At the r2SCAN+rVV10 level, P on Se's site in free-standing monolayer WSe2 (2H) under 4% biaxial tension (remark: not checked against measurements) shows a formation energy when neutral (from black P and solid Se) of 1.36 eV.